tetragonal RbPt$_2$Sb$_2$ (space group #139) by r2SCAN+rVV10 -> D$_{calc}$ 8.87 g/cm3, energy above the convex hull of competing phases 75 meV atom⁻¹, cohesive energy 4.18 eV per atom, N(E$_F$) 0.46 per eV per atom